DFT results

[r2SCAN+U shifted to the HSE06 gap] Tl2NiTiO6 (#12): refractive index nearly perpendicular to (100) at a wavelength of 589 nm = 2.68, real part of the refractive index for E ∥ b at 589 nm = 2.69, refractive index at 589 nm at 3° to the c axis = 2.88
[hybrid DFT (HSE06)] KAuI3 (#14): calculated minimum direct energy gap = 0.87 eV, bandgap calculated with spin–orbit coupling (SOC) = 0.69 eV, calculated smallest direct gap including spin–orbit coupling (SOC) = 0.69 eV
[r2SCAN+U shifted to the HSE06 gap] CrMoO4F (#129): refractive index at 589 nm (E ⊥ c) = 2.18, refractive index along the c axis at 589 nm = 1.95
[DFT (r2SCAN)] Ho7Co6Sn23 (#164): E_form = -0.4 eV/atom